When Rb₂SrSn₂Se₄ [C2/m, No. 12] is calculated with r2SCAN+D3(BJ)-ATM, the electron effective mass is 0.34 m₀.
When IrAsTe [Pmn2₁, No. 31] is calculated with r2SCAN (remark: doubtful: the gap is so narrow that the bands may be inverted), the electron effective mass is 0.39 m₀.
We ran r2SCAN+D3(BJ)-ATM on LaZrSbO₆ [P312, No. 149] and found that its electron effective mass is 0.59 m₀.
We ran r2SCAN on LiCdPSe4 [I-4] and found that its electron effective mass is 1.16 m₀.
We ran HSE12 on Cu₂TeSe₃ [Cc, No. 9] and found that its electron effective mass is 0.45 m₀.
We ran HISS on a sheet of InGaSTe [R3m] (3 layers) and found that its electron effective mass is 0.20 m₀.
We ran TASK on Rb5CuSb2 [R-3m] and found that its electron effective mass is 0.29 m₀.
We ran r2SCAN on InAl₂NP₂ [I4̄m2, No. 119] and found that its electron effective mass is 0.13 m₀.
When Ti6Ga2O [Fm-3m] is calculated with HSE06, the electron effective mass is 0.32 m₀.
When BaYCuSe3 [P21/m] is calculated with MS-PBEl, the electron effective mass is 0.54 m₀.
When CaMg₃Mo₄O₁₆ [C2, No. 5] is calculated with r2SCAN, the electron effective mass is 3.22 m₀.
We ran r2SCAN+rVV10 on a free-standing 2D crystal of Sn₄Ge₄Se₅Te₃ [Pm, No. 6] (1-layer-thick film) (remark: doubtful: the cells may differ in a second way, such as a distortion that only some of them made, so their differences needn't come from the stated change) and found that its electron effective mass is 0.22 m₀.
When RbInS2 [R-3m] is calculated with AK13 (remark: doubtful), the electron effective mass is 0.65 m₀.
When Ca₄BiTe₂I [I4/mmm, No. 139] is calculated with vdW-DF2 (remark: doubtful), the electron effective mass is 0.38 m₀.
We ran HISS on Hg₃Zn₂Te₅ [R3m, No. 160] and found that its electron effective mass is 0.06 m₀.
We ran rMGGAC on YTaN₂O [Pmc2₁, No. 26] (remark: doubtful) and found that its electron effective mass is 1.06 m₀.